Calculated properties

## diamond cubic Si, Cu–Zn defect pair (Cu(i)–Zn(Si)), charge 0, spin 1/2, about Cs symmetry, nucleus: Si with 4 Si at 2.36 to 2.37 Å, 2.36 Å from the atom with the most spin, mean of 2 alike
PBEsol on HSE06 geometries results
N↑ − N↓ in the atom's Voronoi cell: 0.028 electrons